C on O's site next to Ti on Hf's site in monoclinic HfO2 (P21/c) was studied in PBE0 (remark: some electrons of C_O–Ti_Hf(-3) may be the host's own), where its binding energy (positive if they attract) (C_O(-2) + Ti_Hf(-1) → C_O–Ti_Hf(-3)) equals -0.58 eV.